Simulation summary

Compound; Space group; Case; Theory; Remark; Result; expt.
wurtz-stannite Cu2CdSiS4; -; Ag replacing Cd (Ag(Cd)), 1 in 4; HSE06 hybrid DFT; -; "calculated widest gap near the Fermi level 2.406 eV; calculated gap between filled and empty levels 0.000 eV"; undoped Cu2CdSiS4 (wurtz-stannite, Pmn21): band gap = 2.45 eV (300 K, indirect)
KAgF6; R-3m, #166; Cd replacing Ag (Cd(Ag)), 1 in 4; DFT (PBEsol); -; "calculated widest gap near the Fermi level 0.607 eV; calculated gap between filled and empty levels 0.000 eV"; -
RbBeI3; C2/m; Br substituting for I (3-fold site), 1 in 18; DFT (PBEsol); -; "calculated widest gap near the Fermi level 3.927 eV; calculated gap between filled and empty levels 3.927 eV"; -
molybdenum ditelluride; -; Al replacing Mo (Al(Mo)) in a sheet, 1 in 12; N12-SX; doubtful; "calculated widest gap near the Fermi level 0.645 eV; calculated gap between filled and empty levels 0.645 eV"; -
La3Si2N3O4; I-4m2; -; B3LYP; -; "calculated widest gap near the Fermi level 2.736 eV; calculated gap between filled and empty levels 2.736 eV"; -
SnGe9Si6; R3m, #160; -; HSE06 hybrid DFT; -; "calculated widest gap near the Fermi level 0.802 eV; calculated gap between filled and empty levels 0.802 eV"; -
Li2MgI4; Cmmm, #65; Te replacing I (Te(I)) (5-fold site), 1 in 16; HISS; -; "calculated widest gap near the Fermi level 2.563 eV; calculated gap between filled and empty levels 1.527 eV; net spin moment of the cell 1 μB; largest spin moment on one atom 0.515 μB"; -
wurtz-stannite Cu2HgSiS4; -; Sb replacing Cu (Sb(Cu)), 1 in 8; HISS; -; "calculated widest gap near the Fermi level 1.771 eV; calculated gap between filled and empty levels 1.771 eV"; -
Pb2CdSn3S6; P-1, #2; neutral Sn self-interstitial (Sn(i)), 36-atom cell; N12; -; "calculated widest gap near the Fermi level 0.228 eV; calculated gap between filled and empty levels 0.112 eV"; -
Zn7S6Se; Cm, #8; neutral S self-interstitial (S(i)), 28-atom cell; revM11; -; "calculated widest gap near the Fermi level 7.892 eV; calculated gap between filled and empty levels 7.892 eV"; -
Sn3Ge4Se2Te5; Cm, #8; Sb replacing Ge (Sb(Ge)) (site 1 of 4), 6.25% Sb; HSE06 hybrid DFT; -; "calculated widest gap near the Fermi level 0.212 eV; calculated gap between filled and empty levels 0.000 eV"; -
Rb4KI5; Immm; neutral K-on-Rb antisite (site 2 of 2), 30-atom cell; HSE12; -; "calculated widest gap near the Fermi level 5.108 eV; calculated gap between filled and empty levels 5.108 eV"; -
MgAl2Se4; I-4, #82; neutral Al vacancy (V(Al)) (site 1 of 2), 35-atom cell; HSE06 hybrid DFT; -; "calculated widest gap near the Fermi level 1.262 eV; calculated gap between filled and empty levels 0.933 eV; net spin moment of the cell 1 μB; largest spin moment on one atom 0.279 μB"; -
juangodoyite Na2CuC2O6; -; -; DSH; doubtful; calculated widest gap near the Fermi level 8.087 eV; -
Cs2KIrF6; Fm-3m, #225; Sb replacing Ir (Sb(Ir)), 1 in 4; DFT (PBEsol); -; "calculated widest gap near the Fermi level 2.318 eV; calculated gap between filled and empty levels 2.318 eV"; -
In2AlBSb4; Pmm2, #25; -; HISS+SOC; -; "calculated widest gap near the Fermi level 0.439 eV; calculated gap between filled and empty levels 0.439 eV"; -